[DD-r2SCANH with spin-orbit coupling] Ruddlesden–Popper Ba₃Sn₂O₇: calculated energy band gap = 4.74 eV